Na5H4F (C2/m) was studied in MS-B86bl, where its m_h* (harmonic average over directions) equals 1.844 m0. Ga2In2STe5(010) surface (Cm) (6.2 Å film) was studied in hybrid DFT (HSE06) (remark: doubtful: the cells may differ in a second way, such as a distortion that only some of them made, so their differences needn't come from the stated change), where its IP equals 5.79 eV.